First-principles data

## SbAs3Te6 (space group P21/m), missing Te atom, site 2e at 0.57 0.25 0.9
DD-RSH-CAM results
remark: further charges may be stable
transition level above valence band (+2/0): 0.48 eV
transition level below conduction band (+2/0): 0.07 eV

## Fe2MoV5 (space group I4/mmm), (110) slab, top layer V2Fe2, then V3Mo
DFT (r2SCAN) results
work function: 4.5 eV

## ordered Hf0.5Zr0.5O2 (space group Pc), substitutional Al on the Hf site adjacent to substitutional La on the Zr site, an ordered alloy
DFT (r2SCAN) results
remark: Al_Hf–La_Zr(0) can rearrange into a lower defect; the host may rearrange around Al_Hf–La_Zr(0); Al_Hf–La_Zr can rearrange into a lower defect
binding energy (positive if they attract) (Al_Hf(0) + La_Zr(0) → Al_Hf–La_Zr(0)): 1.06 eV

## ordered InSb0.25As0.75 (space group P-43m), palladium dissolved at low concentration
r²SCAN+rVV10 results
remark: it replaces As
heat of solution at saturation: 2.14 eV
change of volume: -6.1 Å³ per solute atom

## LaPS (space group Pnma)
DFT (r2SCAN) results
energy above hull: 0.0 meV/atom
cohesive energy: 5.33 eV/atom
density: 4.78 g/cm³

## In2CuAgS4 (space group I-42m), substitutional Sr on the Ag site
hybrid DFT (HSE06) results
transition level above valence band (+1/0): 1.07 eV
transition level below conduction band (+1/0): 0.01 eV

## AlFe2Ge (space group Fm-3m), neutral missing Fe atom, Fe-rich
DFT (r2SCAN) results
unrelaxed formation energy: -0.10 eV
change of net moment: 1.3 μB

## BeP2 (space group P41212), (111) slab, top layer BeP2, then 3 P
DFT (r2SCAN) results
surface energy: 1.0 J/m²

## TaAg3Te4 (space group P-43m), (111) slab, top layer Ta, then 4 Te
r²SCAN+rVV10 results
work function: 4.5 eV

## CoLaSi3 (space group I4mm), (100) slab, top layer CoLaSi3, then CoLaSi3
DFT (r2SCAN) results
tensile surface stress averaged over directions: 2.1 N/m

## ordered Hg0.25Cd0.75Se (space group P-43m), neutral missing Hg atom, Hg-rich
r²SCAN+rVV10 results
formation energy: 2.6 eV

## HfP2O7 (space group Pa-3), (100) surface, ending in O over P, from the bulk band edges
DFT (r2SCAN) results
electron affinity: 4.0 eV